Calculated properties

[PET-MAD-S 1.6 (machine-learned potential)] Mg3ZrIr4 [P4/mmm], neutral Zr vacancy, 32-atom cell, from the pure elements: ΔE_f = 6.27 eV
[MACE-MPA-0 (machine-learned potential)] ordered Mg0.1Cd0.1Hg0.8S0.8Se0.2 [C2, No. 5]: E_form = -0.32 eV per atom
[LDA] La2Pd [R-3m]: calculated VBM–CBM gap = 0.00 eV
[sX-LDA] VAlO3 [P21/m] (remark: not the ground state): calculated VBM–CBM gap = 3.91 eV
[rev-vdW-DF2] ZrTi3C2S2 [P3m1], neutral Zr vacancy, 32-atom cell: density of electronic states g(E) within roughly 0.4 eV on either side of the Fermi level = 0.336 states/eV per atom
[HSE06] Al4PtSi [P4/mmm, No. 123], neutral vacancy on the Pt sublattice, relative to the pure elements, supercell of 24 atoms (remark: doubtful: it includes the strain energy of another functional's geometry): ΔE_f = 5.33 eV
[HSE06] ordered In0.6Al0.4P0.2Sb0.8(010) [Cm, No. 8], 6.6 Å thick film: electron affinity χ = 4.42 eV
[r2SCAN+D3(BJ)-ATM] zinc metagermanate [Pnma, No. 62], Ru substituting for Ge, 1-in-8 replacement: net spin magnetisation per cell = 2 μ_B, maximum local spin moment = 1.247 μ_B